Computed values

When Bi2Pd2Ba(103) surface [P2_1/m] is calculated with DFT (r2SCAN), the surface energy is 0.62 J/m2.

When Al5Sr(21-30) surface [P6/mmm] is calculated with r2SCAN+rVV10, the surface energy is 1.01 J/m2.

We ran DFT (r2SCAN) on the (110) surface of CrPd8 [I4/mmm] and found that its surface energy is 1.64 J/m2.

When NaCl-type erbium bismuthide(100) surface is calculated with r2SCAN+rVV10, the surface energy is 0.72 J/m2.

When the (041) surface of Sc5Sn [Cmcm] is calculated with DFT (r2SCAN), the surface energy is 1.18 J/m2.

When CuGd3O6(131) surface [Cmc2_1] is calculated with DFT (r2SCAN) (remark: may be polar), the surface energy is 1.14 J/m2.

We ran DFT (r2SCAN) on the (11-1) surface of Cs12BiHg12Sb11Se36 [Cm] and found that its surface energy is 0.14 J/m2.

When HgCu2GeTe3S(110) surface [Cm] is calculated with DFT (r2SCAN), the surface energy is 0.34 J/m2.

When the (102) surface of ScMg3Au2 [Pmc21] is calculated with DFT (r2SCAN), the surface energy is 0.98 J/m2.

We ran DFT (r2SCAN) on CoZr2Ge2(311) surface [C2/m] (remark: perhaps lowered by a distortion) and found that its surface energy is 1.88 J/m2.

We ran DFT-PBEsol on V2Nb5(107) surface [I4/mmm] and found that its surface energy is 2.32 J/m2.

We ran r2SCAN+rVV10 on Sn5Y12S28(111) surface [P1] and found that its surface energy is 0.67 J/m2.

When the (100) surface of Bi2AsS2 [P-1] is calculated with r2SCAN+D4, the surface energy is 0.18 J/m2.

We ran DFT (r2SCAN) on the (101) surface of Sr3Zr2O7 [I4/mmm] (remark: perhaps lowered by a distortion) and found that its surface energy is 1.02 J/m2.

We ran DFT (r2SCAN) on Rh3Y2Ge(11-23) surface [R-3m] and found that its surface energy is 1.59 J/m2.

When the (103) surface of NaCaAs [P4/nmm] is calculated with r2SCAN+rVV10 (remark: perhaps lowered by a distortion), the surface energy is 0.47 J/m2.

When Ag16Cu8RhO32P7(001) surface [P1] is calculated with DFT (r2SCAN) (remark: perhaps lowered by a distortion), the surface energy is 0.51 J/m2.

We ran DFT (r2SCAN) on Ta2HfN(111) surface [P4/nmm] and found that its surface energy is 2.43 J/m2.

When Na6ZnZr3Si2O24P4(10-1) surface [P1] is calculated with r2SCAN+rVV10 (remark: may be polar), the surface energy is 1.11 J/m2.

When AlGa7Cu8O16(011) surface [P1] is calculated with DFT (r2SCAN), the surface energy is 1.30 J/m2.

When Pb2SbCl(10-17) surface [R-3m] is calculated with DFT (r2SCAN), the surface energy is 0.25 J/m2.

We ran DFT (r2SCAN) on the (310) surface of CaMg4Au2 [P42/mnm] and found that its surface energy is 0.86 J/m2.

When the (001) surface of Mg2GeN2 [P42/mbc] is calculated with DFT-PBEsol, the surface energy is 0.88 J/m2.

When NbHfSi(001) surface [P4/nmm] is calculated with DFT (r2SCAN), the surface energy is 2.46 J/m2.